DFT results

Calculations on Ti3Nb2C2N3 [I4/mmm, No. 139] with HSE12s yield a density of states N(E) averaged over approximately EF ± 0.2 eV of 0.324 states/eV per atom.